{"compound": "trigonal GaPO4(0001) deposited on tetragonal CdAs2(100), coincidence cell 2", "method": "r2SCAN+rVV10", "work of separation (WoS) [J m-2]": 1.44, "shortest interfacial contact distance [Å]": 2.14, "interfacial dipole [eV]": 0.531}
{"compound": "Im-3m W(111) on R-3m Sb(0001)", "method": "r2SCAN+rVV10", "work of separation (WoS) [J m-2]": 2.76, "shortest interfacial contact distance [Å]": 2.75, "work function of W minus that of Sb [eV]": 0.0508}
{"compound": "hexagonal NbN(10-10) deposited on tetragonal Ba3In2O6(001)", "method": "r2SCAN+rVV10", "shortest interfacial contact distance [Å]": 2.03, "interfacial dipole [eV]": 2.87}
{"compound": "Im-3m Cr(110) on P21/m HfS3(001)", "method": "r2SCAN+rVV10 with HSE06 band edges", "remark": "this method failed a lab check: a barrier's change between two metals on one substrate", "Schottky barrier height for electrons [eV]": 0.139, "Schottky barrier height for holes [eV]": 1.80}
{"compound": "P-Ti3AlC(110) deposited on tetragonal CuGaS2(110)", "method": "r2SCAN+rVV10", "remark": "this method failed a lab check: work of separation", "work of separation (WoS) [J m-2]": 3.11}
{"compound": "PbFCl-type LaSF(001) deposited on hexagonal CdS(10-10)", "method": "r2SCAN+rVV10", "work of separation (WoS) [J m-2]": 0.574, "shortest interfacial contact distance [Å]": 2.67, "interfacial dipole [eV]": -0.456}
{"compound": "C2/m CuAl(10-1) on I4/mmm La2BiO2(103)", "method": "r2SCAN+rVV10", "work of separation (WoS) [J m-2]": 1.72, "shortest interfacial contact distance [Å]": 1.81, "work function of CuAl minus that of La2BiO2 [eV]": 0.521}
{"compound": "trigonal BeF2(10-11) deposited on cubic ZnSe(110)", "method": "r2SCAN+rVV10", "work of separation (WoS) [J m-2]": 0.327, "shortest interfacial contact distance [Å]": 2.11, "interfacial dipole [eV]": 0.197}
{"compound": "orthorhombic YSi(010) on an orthorhombic Sr2Nb2O7(010) substrate", "method": "r2SCAN+rVV10 with HSE06 band edges", "remark": "this method failed a lab check: a barrier's change between two metals on one substrate", "Schottky barrier height for electrons [eV]": -0.132, "Schottky barrier height for holes [eV]": 4.18}
{"compound": "tetragonal Mo5Si3(101) deposited on monoclinic Nb2Se(100)", "method": "r2SCAN+rVV10", "work of separation (WoS) [J m-2]": 2.72, "shortest interfacial contact distance [Å]": 2.45, "work function of Mo5Si3 minus that of Nb2Se [eV]": 0.633}
{"compound": "monoclinic ordered Ba3Sb0.5P1.5", "space_group": "P21/m", "method": "HSE06 with spin-orbit coupling where it matters, at 300 K", "conduction-band DOS effective mass from HSE06 [m_0]": 0.58}
{"compound": "orthorhombic Ca2SnO4(111) deposited on rhombohedral CuAlO2(01-12)", "method": "r2SCAN+rVV10", "work of separation (WoS) [J m-2]": 1.22, "shortest interfacial contact distance [Å]": 1.85, "interfacial dipole [eV]": -1.22}
{"compound": "I4/mcm Nb5Si3(110) on I4/mcm CuAl2(211)", "method": "r2SCAN+rVV10", "work of separation (WoS) [J m-2]": 3.67, "shortest interfacial contact distance [Å]": 2.38, "work function of Nb5Si3 minus that of CuAl2 [eV]": -0.186}
{"compound": "TaN(10-11) (P-6m2) deposited on tetragonal ZnSiAs2(110), coincidence cell 2", "method": "r2SCAN+rVV10", "shortest interfacial contact distance [Å]": 2.63, "interfacial dipole [eV]": -0.235}
{"compound": "1T-Nb2CS2 homobilayer", "method": "r2SCAN+rVV10", "remark": "this method failed a lab check: work of separation", "reversible work of separation per unit interface area [J m-2]": 0.394}
{"compound": "α-CaF2(110)/trigonal SiO2(10-10) heterojunction", "method": "r2SCAN+rVV10 with HSE06 band edges", "band offset VBM(CaF2) − VBM(SiO2) [eV]": -1.92, "band offset CBM(CaF2) − CBM(SiO2) [eV]": -0.295}
{"compound": "interface of AgTaO3 with PbHf0.25Ge0.75O3, strained to PbHf0.25Ge0.75O3 (001)", "method": "a dielectric-dependent hybrid + spin-orbit coupling", "band offset VBM(AgTaO3) − VBM(PbHf0.25Ge0.75O3) [eV]": -0.138, "calculated Eg(AgTaO3) [eV]": 3.29, "calculated Eg(PbHf0.25Ge0.75O3) [eV]": 3.11}
{"compound": "hexagonal Ru7B3(11-20) deposited on β-BeO2H2(001)", "method": "r2SCAN+rVV10", "remark": "this method failed a lab check: work of separation", "work of separation (WoS) [J m-2]": 0.804}
{"compound": "WTeSe on Mo0.75W0.25Se2", "method": "HSE06 with r2SCAN's spin-orbit shift", "calculated Eg(Mo0.75W0.25Se2) [eV]": 1.78, "calculated Eg(WTeSe) [eV]": 1.49}
{"compound": "I213 Hg3S2Cl2(100) on Pm-3m BaSnO3(100)", "method": "r2SCAN+rVV10 with HSE06 band edges", "band offset VBM(Hg3S2Cl2) − VBM(BaSnO3) [eV]": 0.121, "band offset CBM(Hg3S2Cl2) − CBM(BaSnO3) [eV]": 0.612}
{"compound": "tetragonal MoO2(101) deposited on monoclinic Nb2O5(100)", "method": "r2SCAN+rVV10", "remark": "this method failed a lab check: work of separation", "work of separation (WoS) [J m-2]": 2.68}
{"compound": "cubic CrN(100)/zircon-type ZrSiO4(110) heterojunction", "method": "r2SCAN+rVV10 with HSE06 band edges", "band offset VBM(CrN) − VBM(ZrSiO4) [eV]": 3.05, "band offset CBM(CrN) − CBM(ZrSiO4) [eV]": -1.82}
{"compound": "face-centered cubic Au(110) deposited on orthorhombic Sr2SnS4(100), coincidence cell 2", "method": "r2SCAN+rVV10", "remark": "this method failed a lab check: work of separation", "work of separation (WoS) [J m-2]": 0.794}
{"compound": "orthorhombic GeS(100)/tetragonal AlInP2(100) [zincblende (110)] heterojunction", "method": "r2SCAN+rVV10 with HSE06 band edges", "band offset VBM(GeS) − VBM(AlInP2) [eV]": 0.492, "band offset CBM(GeS) − CBM(AlInP2) [eV]": -0.00586}